Calculated properties

crystal & case & functional & remark & e$_{33}$ [C m⁻²] & e$_{31}$ [C m⁻²] & e$_{32}$ [C m⁻²] & e$_{15}$ [C m⁻²] & e$_{24}$ [C m⁻²] \\
\hline
polar orthorhombic Hf$_{0.5}$Zr$_{0.5}$O$_2$ (space group Pca2_1) with 6.25% of the cations replaced by Y and 6.25% by Ta & (001) film, +2% biaxial strain, Hf$_{14}$Zr$_{14}$Y$_2$Ta$_2$O$_{64}$ SQS cell, single domain, axis 1 = long axis, axis 3 ∥ P (fluorite reference) & r²SCAN+rVV10 & not checked against measurements & -2.26 & -3.28 & -2.08 & -0.60 & 0.48 \\